amorphous HfO2 with a surface OH density of 6.7 nm⁻², C atom (in C12H29N3Ta; bonded to 3 H and C; one of 7 alike) of the adsorbed product of the step O-H* + Ta(NtBu)(NEt2)3 → O-Ta(NtBu)(NEt2)2* + HNEt2, surface coverage 0.84 nm⁻² / PBEsol ΔSCF on r2SCAN+rVV10 geometries (remark: not checked against measurements; one small patch, and a learned potential made the glass; the product may have lower forms) / core-level C 1s binding-energy shift (relative to C bonded to 3 H and C in gaseous Ta(NtBu)(NEt2)3, C-C 1.53 Å): -0.73 eV
(101) face of alpha-cristobalite SiO2 carrying 4.9 hydroxyls per square nanometre as single silanols, C atom (in a molecule with no bond to the surface; bonded to H, 2 C and Hf; one of 10 alike) of intact adsorbed HfCp2Cl2, surface coverage 0.61 nm⁻² / r2SCAN ΔSCF on r2SCAN+rVV10 geometries (remark: not checked against measurements) / core-level C 1s binding-energy shift (relative to C bonded to H, 2 C and Hf in gaseous HfCp2Cl2): -0.03 eV / initial-state part of the C 1s shift (relative to C bonded to H, 2 C and Hf in gaseous HfCp2Cl2): 0.48 eV / final-state (screening) part of the C 1s shift (relative to C bonded to H, 2 C and Hf in gaseous HfCp2Cl2): -0.51 eV
hydroxylated α-Al2O3(0001), with 15.3 bridging OH per nm², C atom (in C10H14IrO4; bonded to O and 2 C; C-O 1.28 Å, C-C 1.40 to 1.50 Å; one of 2 alike) of the adsorbed product of the step O-H* + Ir(acac)3 → O-Ir(acac)2* + Hacac, coverage 0.73 per nm² / HSE06 ΔSCF on r2SCAN+rVV10 geometries (remark: not checked against measurements; the product may have lower forms; less sure, as electrons probably drifted into a level that the hole pulls down) / core-level C 1s binding-energy shift (relative to C bonded to O and 2 C in gaseous Ir(acac)3): -0.88 eV